Computed values

Within r²SCAN, Au4Pd3 [I4/mmm] (remark: without LO-TO splitting) is found to have a highest zone-center phonon of 189 cm⁻¹.
Cr3Si-type V3Ge (-2.4% axial strain in the [110] direction) was studied in GGA-PBEsol (remark: without LO-TO splitting), where its highest zone-center phonon equals 296 cm⁻¹.
Within HSE, α-diplatinum silicide (+2% axial strain in the [001] direction) (remark: without LO-TO splitting) is found to have a highest zone-center phonon of 327 cm⁻¹.
ordered Cu2Sn0.5Ge0.5S3 [Cm] ((100) in-plane biaxial strain of +2%) was studied in GGA-PBEsol (remark: without LO-TO splitting), where its highest zone-center phonon equals 349 cm⁻¹.
Within EAM (force field), TaPt2Cu [Pmmm] (remark: without LO-TO splitting) is found to have a highest zone-center phonon of 198 cm⁻¹.
ordered TaTiGe0.5Si0.5 [P4mm] was studied in HSE (remark: without LO-TO splitting), where its highest zone-center phonon equals 422 cm⁻¹.
InGa3PSb2As [Pmm2] (-3% uniaxial strain along [001]) was studied in HSE (remark: without LO-TO splitting), where its highest zone-center phonon equals 319 cm⁻¹.
Within r²SCAN, ordered InP0.125As0.625Sb0.25 [R3m] (remark: without LO-TO splitting) is found to have a highest zone-center phonon of 310 cm⁻¹.
Within r²SCAN, NaSc2BiO6 [R3] (remark: without LO-TO splitting) is found to have a highest zone-center phonon of 658 cm⁻¹.
CuTl3Sb2Te2 [P-4m2] (fixed CuIn3Sb2Te2 cell) was studied in GGA-PBEsol (remark: without LO-TO splitting), where its highest zone-center phonon equals 183 cm⁻¹.
Within PET-OMAD-S (machine-learned potential), GaAgTe4 [P2/m] (at 1 GPa) (remark: without LO-TO splitting) is found to have a highest zone-center phonon of 169 cm⁻¹.
rutile ruthenium dioxide was studied in GFN1-xTB (tight binding) (remark: without LO-TO splitting), where its highest zone-center phonon equals 532 cm⁻¹. Experiment gives it a highest zone-centre phonon of 716 cm⁻¹ (rutile, single crystal, B2g, highest of Raman-active modes only, Raman scattering).
Within SevenNet-0 (machine-learned potential), BaPbSnO4 [Cmcm] (remark: without LO-TO splitting) is found to have a highest zone-center phonon of 691 cm⁻¹.
Within r²SCAN, KCoTe2 [R3m] (fixed KCoSe2 cell) (remark: without LO-TO splitting) is found to have a highest zone-center phonon of 296 cm⁻¹.
Within GGA-PBEsol, Ti2Ir [I4/mcm] (fixed Zr2Ir cell) (remark: without LO-TO splitting) is found to have a highest zone-center phonon of 223 cm⁻¹.
Within HSE06+D3(BJ), ReMoS3Te [P3m1] (3 GPa) (remark: without LO-TO splitting) is found to have a highest zone-center phonon of 495 cm⁻¹.